Simulation summary

Rh2GeAs (space group No. 11) by r²SCAN → D(E_F) 0.17 per eV per atom
Ba4TeSe2S (space group No. 74) by r²SCAN+rVV10 → Se 4p electron count per atom (filled states) 5.5, centre of gravity of the occupied Se 4p states with respect to the top of the valence band -1.01 eV, S 3p electron count per atom (filled states) 5.5, centre of gravity of the occupied S 3p states with respect to the top of the valence band -1.00 eV
Ga2Sc3 (space group No. 127) by r²SCAN → heat of formation -0.60 eV per atom
Mo2Co (space group I4/mcm) by r²SCAN → D(E_F) 0.91 per eV per atom